## HfZrNb₂O₈ (P-4m2, no. 115), (001) plane strained biaxially by -3%
WC results
remark: doubtful
DOS within ~0.4 eV of EF: 0.546 states/eV per atom

## TiNb₅N₆ (Cmmm, no. 65)
GGA-PBE results
DOS within ~0.4 eV of EF: 0.482 states/eV per atom

## In₅AlAs₆ (Immm, no. 71)
GGA-PBE results
DOS within ~0.4 eV of EF: 0.417 states/eV per atom

## WMoTe₄ (Pm, no. 6)
LDA results
DOS within ~0.4 eV of EF: 0.324 states/eV per atom

## anti-Th3P4-type La₄Sb₃, uniaxial strain ∥ [111]: -0.8%
PW91 results
DOS within ~0.4 eV of EF: 0.889 states/eV per atom

## RbFe₂Bi₂ (I4/mmm, no. 139), ferromagnetically ordered
r²SCAN results
DOS within ~0.4 eV of EF: 0.450 states/eV per atom
spin polarization near EF: -22.88 %
maximum local spin moment: 2.716 Bohr magnetons

## Nb8CN7 (C2/m), +1% uniaxial strain along [100], other dimensions held
optB88-vdW results
DOS within ~0.4 eV of EF: 0.287 states/eV per atom

## Sr₃HfRuO₇ (I4mm, no. 107), under biaxial strain of +1.6% in the (001) plane, other dimensions fixed
GGA-PBE results
remark: doubtful
DOS within ~0.4 eV of EF: 0.243 states/eV per atom
ΔE vs. the undeformed cell: 6.561 meV/atom